First-principles data

r²SCAN predicts that a neutral vacancy on the hafnium sublattice (VHf) in HfTiNi2Si2 (Pmn2_1, orthorhombic) (24-atom host supercell) has an average outward breathing displacement of the defect's nearest neighbours of -0.034 Å and a maximum host-atom displacement Δr_max of 0.197 Å.
HSE predicts that the (100) face of Ba4SbBiO (I4mm, tetragonal) (film thickness 10.4 Å) has a calculated direct band gap of 0.684 eV.